Simulation summary

Within MACE-MPA-0 (machine-learned potential), CuAu-I Al0.5In0.5As (+2.4% biaxial (001) strain at constant perpendicular cell length) is found to have a strain energy Es of 12.19 meV atom⁻¹ and a mean in-plane stress σ∥ (positive = tensile) of 2.930 GPa.